SrAg3Ga (100) (space group I4mm), film thickness 4.7 Å by MS-B86bl -> density of states within about 0.2 eV of the Fermi energy 0.513 states/eV per atom
LaCrAs2, (11-20) slab, slab thickness of about 8 Å, surface indexed in the ordered cell by DFT-LDA -> density of states within about 0.2 eV of the Fermi energy 0.503 states/eV per atom, spin polarization near the Fermi level 23.93 %, largest on-site spin moment 3.350 μ_B